Simulation summary

According to GGA-PBE, a slab model of the (101) surface of cupric oxide (about 8 Å thick, with Se for the outermost O) has a N(E) within ~0.2 eV of E$_{F}$ of 0.429 states/eV per atom, a spin polarisation near the Fermi level of 3.67 % and a maximum local spin moment of 0.349 μB.